At the r2SCAN level, the (0001) facet of Mn3Sn (P63/mmc) (4.2 Å slab) (remark: doubtful) shows a work function φ of 4.3 eV.
According to PBEsol, the (010) surface of HfWO4 (Cmmm) (13.9 Å film) has a work function φ of 3.6 eV.
At the PBEsol level, the (10-10) facet of hexagonal B2Re (P63/mmc) (5.0 Å slab) shows a work function φ of 4.7 eV.
According to PBEsol, a thin (111)-oriented layer of BBe2 (thickness ≈ 11 Å) has a work function φ of 4.6 eV.
At the LDA level, a nanosheet of CuO2Sn (P4mm) (1-layer-thick film) (remark: doubtful) shows a work function φ of 5.2 eV.
According to AM05, the (0001) facet of C40 Ge2Ta (4.5 Å slab) has a work function φ of 4.1 eV.
At the PBE level, the (111) facet of L12 LaPd3 (Pm-3m) (12.2 Å slab) shows a work function φ of 3.6 eV.
At the PBEsol level, the (101) surface of gamma-ZrH (P42/mmc) (8.2 Å film) shows a work function φ of 4.0 eV.
According to r2SCAN+D3(BJ)-ATM, the (001) facet of AuBe (P213) (7.0 Å slab) has a work function φ of 4.9 eV.
According to BLYP, the (010) facet of AuCuSn2 (Imm2) (15.7 Å slab) has a work function φ of 4.2 eV.
At the PBE+D3(BJ) level, a nanosheet of NbSbSe4 (P2/m) (2-layer stack) shows a work function φ of 5.2 eV.
According to PBEsol, the (11-20) surface of CoFe (P-6m2) (6.2 Å film) (remark: doubtful) has a work function φ of 3.8 eV.
According to LDA, the (110) surface of KMnFeAs2 (Cmme) (9.7 Å film) has a work function φ of 3.7 eV.
According to r2SCAN+rVV10, the (100) facet of Mo2W (Fmmm) (7.8 Å slab) has a work function φ of 4.2 eV.
At the PBE level, the (100) facet of GeNi2Si (Pmn21) (5.0 Å slab) shows a work function φ of 4.6 eV.
According to PBEsol, the (11-20) surface of NbSi2C3 (P3m1) (9.4 Å film) has a work function φ of 4.2 eV.
At the PBEsol level, the (110) facet of CuIn4 (Ccce) (5.4 Å slab) shows a work function φ of 4.2 eV.
At the PBEsol level, the (0001) facet of 4H-Ag (P63/mmc) (16.3 Å slab) shows a work function φ of 4.7 eV. Experimentally, Ag (phase not stated) has a work function of 4.3 eV (in vacuum).
According to PBEsol, the (100) facet of Ga3Zr (I4/mmm) (5.9 Å slab) has a work function φ of 4.2 eV.
According to PBEsol, the (100) facet of Cu2Zn (I4/mmm) (3.9 Å slab) has a work function φ of 4.3 eV.
At the BLYP level, the (10-11) surface of rhombohedral Bi (R-3m) (18.9 Å film) shows a work function φ of 4.1 eV. Experiment gives Bi (rhombohedral, R-3m) a work function of 4.34 eV.
At the r2SCAN level, the (100) facet of MnP (Pnma) (5.2 Å slab) shows a work function φ of 4.9 eV.
At the HSE03 level, the (110) facet of rocksalt SeSn (Fm-3m) (6.3 Å slab) shows a work function φ of 4.2 eV. Experimentally, SeSn (Pnma) has a work function of 3.9 eV.
According to HSE06, a nanosheet of PbSe3Sn (remark: doubtful: this k-mesh is coarse for a metal) has a work function φ of 6.1 eV.